Simulation summary

ordered GaSe0.5S0.5 (P3m1, No. 156) was studied in PBEsol+D3(BJ), where its cell volume per atom equals 21.8 A^3/atom.
Within WC, rock-salt MgS(001) surface (film 7.8 angstroms in thickness) is found to have a calculated E_gap of 2.81 eV.
Within DFT-PBEsol, ordered CdS0.75Te0.25 (P3m1, No. 156) is found to have a cell volume per atom of 27.0 A^3/atom.
Within DFT-PBE, CuLiNbZr(010) surface (Pmm2, No. 25) (film 19.5 angstroms in thickness) is found to have a density of electronic states g(E) within roughly 0.2 eV on either side of the Fermi level of 0.912 states/eV per atom.
Within PET-OMat-S (machine-learned potential), AsGeHgN(11-20) surface (P3m1, No. 156) (film 3.9 angstroms in thickness) is found to have a surface energy of 0.23 J/m2.
Within DFT-PBEsol, Li2N2Zr (P-3m1, No. 164) is found to have a cell parameter a of 3.260 Å, a unit-cell edge length c of 5.423 Å, a crystal density of 4.428 g/cm^3, a mean nearest-neighbour (NN) spacing of 2.106 Å and a shortest interatomic contact of 2.073 Å. When it is measured, a = 3.282, c = 5.46 Å.
Within DFT-PBEsol, an atomically thin sheet of ClHfN (R-3m, No. 166) (1-layer) is found to have an ionization potential of 6.69 eV.
Within HSE06@PBE, a neutral Mg interstitial in Mg2SSe (R-3m) (28-atom cell) is found to have a calculated largest gap near E_F of 2.492 eV.
An atomically thin sheet of HfS2Se2Sn (Pm, No. 6) (1-layer) was studied in PBE+D3(BJ), where its mean nearest-neighbour (NN) spacing equals 2.582 Å, its vertical distance between the top and bottom atoms equals 3.117 Å, its cell parameter a equals 3.664 Å and its cell parameter along the b axis equals 6.547 Å.
A neutral Te vacancy (next to 3 Bi and 3 Sb) in BiSbTe3 (P-1) (30-atom cell) was studied in HSE06@PBE, where its calculated largest gap near E_F equals 0.466 eV and its calculated HOMO-LUMO gap equals 0.466 eV.
Within DFT (LDA), a (110) slab of GaN (ca. 10 Å thick, outermost gallium exchanged for indium) is found to have an EA of 4.88 eV.
Co2Ru(001) surface (C2/m, No. 12) (film 11.4 angstroms in thickness) was studied in DFT (r2SCAN), where its calculated E_gap equals 0.00 eV.
The (11-20) surface of RuIr (P-6m2) (9.5 Å film) was studied in DFT-PBE, where its work function Φ equals 4.79 eV.
An atomically thin sheet of MoSeTe (P3m1, No. 156) (2-layer stack) was studied in DFT (LDA), where its EA equals 3.75 eV.
AlCoRu(100) surface (I4mm, No. 107) (film 7.1 angstroms in thickness) was studied in DFT-PBE, where its net spin moment equals 0.49 μB/atom.
Ge2S5SbSc (P3m1, No. 156) was studied in DFT (LDA), where its orientationally averaged effective hole mass (harmonic average) equals 1.287 m₀.